First-principles data

## α-Al2O3 (R-3c), Ge on Al's site, charge -1, atom: Al with 6 O at 1.90 to 1.93 Å, 2.8 Å from the defect
HSE06 ΔSCF on r2SCAN geometries results
remark: such values missed their lab check, which had only other elements
core-level Al 2p binding-energy shift (relative to the perfect crystal): -0.59 eV